Computed values

[r2SCAN+rVV10] triclinic CdZnBe3S5 (P1): theoretical density = 3.55 g/cm³, ΔE vs. competing phases = 35 meV atom⁻¹, atomization energy per atom = 4.06 eV per atom
[DFT (r2SCAN)] KNiCu5AlAs2 (R3m): theoretical density = 6.19 g/cm³, ΔE vs. competing phases = 34 meV atom⁻¹, atomization energy per atom = 3.69 eV per atom, DOS(EF) = 0.22 per eV per atom
[DFT (r2SCAN)] triclinic Li2GdScNb20O32 (P1): theoretical density = 5.92 g/cm³, ΔE vs. competing phases = 109 meV atom⁻¹
[r2SCAN+rVV10] zincblende GaP: theoretical density = 4.16 g/cm³, ΔE vs. competing phases = -438 meV atom⁻¹, atomization energy per atom = 3.80 eV per atom [lab value: density 4.14 g/cm³, cohesive energy 167 kcal/mol, or 3.621 eV per atom (atomization energy per formula unit)]
[r2SCAN+rVV10] rhombohedral Ca3LaAs3 (R3c): theoretical density = 4.39 g/cm³, ΔE vs. competing phases = 5 meV atom⁻¹, atomization energy per atom = 4.38 eV per atom
[DFT (r2SCAN)] monoclinic Zn19Zr19NbN40 (Cm): theoretical density = 6.16 g/cm³, ΔE vs. competing phases = 38 meV atom⁻¹, atomization energy per atom = 5.31 eV per atom, DOS(EF) = 0.14 per eV per atom
[DFT (r2SCAN)] monoclinic Mn3Pd5CuPb (C2/m): theoretical density = 10.43 g/cm³, ΔE vs. competing phases = 39 meV atom⁻¹, atomization energy per atom = 4.07 eV per atom, DOS(EF) = 0.24 per eV per atom
[r2SCAN+rVV10] tetragonal LiBiMgO4 (P4122): theoretical density = 6.07 g/cm³, ΔE vs. competing phases = 33 meV atom⁻¹, atomization energy per atom = 4.32 eV per atom
[DFT (r2SCAN)] trigonal NaScZr2B5 (P-3m1): theoretical density = 4.26 g/cm³, ΔE vs. competing phases = 45 meV atom⁻¹, atomization energy per atom = 6.09 eV per atom, DOS(EF) = 0.26 per eV per atom
[r2SCAN+rVV10] CdAl2SiP4 (I-4): theoretical density = 3.20 g/cm³, ΔE vs. competing phases = 34 meV atom⁻¹, atomization energy per atom = 3.96 eV per atom
[DFT (r2SCAN)] tetragonal BiInO3 (I4/m): theoretical density = 7.14 g/cm³, ΔE vs. competing phases = 161 meV atom⁻¹, atomization energy per atom = 4.05 eV per atom
[DFT (r2SCAN)] BaLa9Al2N8 (P4mm): theoretical density = 6.23 g/cm³, ΔE vs. competing phases = 42 meV atom⁻¹, atomization energy per atom = 5.41 eV per atom, DOS(EF) = 0.35 per eV per atom
[DFT (r2SCAN)] orthorhombic Tl2WO6 (Pbcn): theoretical density = 9.69 g/cm³, ΔE vs. competing phases = 28 meV atom⁻¹, atomization energy per atom = 4.68 eV per atom
[DFT (PBEsol)] rhombohedral KScZr2N4 (R-3m): theoretical density = 5.07 g/cm³, ΔE vs. competing phases = -12 meV atom⁻¹
[DFT (r2SCAN)] orthorhombic Pt5Zn3 (Cmmm): theoretical density = 16.76 g/cm³, ΔE vs. competing phases = 1 meV atom⁻¹, atomization energy per atom = 4.60 eV per atom, DOS(EF) = 0.52 per eV per atom
[DFT (r2SCAN)] orthorhombic Sc4ZrTi2N8 (Immm): theoretical density = 4.62 g/cm³, ΔE vs. competing phases = 117 meV atom⁻¹, atomization energy per atom = 6.49 eV per atom, DOS(EF) = 0.10 per eV per atom
[r2SCAN+U+rVV10] rhombohedral CrCl3: theoretical density = 2.96 g/cm³, ΔE vs. competing phases = -293 meV atom⁻¹ [lab value: CrCl3 (hexagonal): density 2.87 g/cm³ (298 K)]
[r2SCAN+rVV10] rhombohedral InGaS2 (R3m): theoretical density = 4.33 g/cm³, ΔE vs. competing phases = 44 meV atom⁻¹, atomization energy per atom = 3.65 eV per atom
[DFT (r2SCAN)] tetragonal Ba2Sc2O5 (P4/mmm): theoretical density = 5.23 g/cm³, ΔE vs. competing phases = 48 meV atom⁻¹, atomization energy per atom = 6.32 eV per atom
[DFT (r2SCAN)] orthorhombic Rb2MgAlGe2 (Pccm): theoretical density = 3.49 g/cm³, ΔE vs. competing phases = 27 meV atom⁻¹, atomization energy per atom = 2.65 eV per atom, DOS(EF) = 0.48 per eV per atom
[r2SCAN+rVV10] CdSb2O6 (P-31m): theoretical density = 6.57 g/cm³, ΔE vs. competing phases = 5 meV atom⁻¹, atomization energy per atom = 4.27 eV per atom
[DFT (PBEsol)] CsPaO3 (Pm-3m): theoretical density = 8.02 g/cm³, ΔE vs. competing phases = -122 meV atom⁻¹
[DFT (r2SCAN)] tetragonal Ni7Te (I4/m): theoretical density = 8.66 g/cm³, ΔE vs. competing phases = 65 meV atom⁻¹, atomization energy per atom = 4.34 eV per atom, DOS(EF) = 1.14 per eV per atom
[DFT (PBEsol)] tetragonal BaMgSn (P4/nmm): theoretical density = 4.85 g/cm³, DOS(EF) = 0.12 per eV per atom
[r2SCAN+rVV10] Ti4TaWRe2Cd2 (P4mm): theoretical density = 11.49 g/cm³, ΔE vs. competing phases = 56 meV atom⁻¹, atomization energy per atom = 5.71 eV per atom, DOS(EF) = 0.71 per eV per atom
[DFT (r2SCAN)] cubic Ba2CaH6 (Fm-3m): theoretical density = 3.48 g/cm³, ΔE vs. competing phases = 191 meV atom⁻¹, atomization energy per atom = 2.70 eV per atom
[DFT (r2SCAN)] hexagonal V6B12H (P-62m), no spin: theoretical density = 5.10 g/cm³, atomization energy per atom = 6.13 eV per atom, DOS(EF) = 0.407 per eV per atom
[DFT (r2SCAN)] Ir8ZnGa5As (P4mm): theoretical density = 15.79 g/cm³, ΔE vs. competing phases = 84 meV atom⁻¹, atomization energy per atom = 5.37 eV per atom, DOS(EF) = 0.20 per eV per atom
[DFT (r2SCAN)] orthorhombic BeRe3N6 (Cmc21): theoretical density = 10.39 g/cm³, ΔE vs. competing phases = 143 meV atom⁻¹, atomization energy per atom = 5.68 eV per atom, DOS(EF) = 0.14 per eV per atom
[DFT (r2SCAN)] Ca2Ir3Ge5 (C2/c): theoretical density = 9.37 g/cm³, atomization energy per atom = 5.14 eV per atom, DOS(EF) = 0.263 per eV per atom
[DFT (r2SCAN)] TlTiTe2 (P-3m1): theoretical density = 7.16 g/cm³, ΔE vs. competing phases = 12 meV atom⁻¹, atomization energy per atom = 3.49 eV per atom, DOS(EF) = 0.25 per eV per atom
[DFT (r2SCAN)] orthorhombic Ni3W7O20 (Cmmm): theoretical density = 9.19 g/cm³, atomization energy per atom = 6.23 eV per atom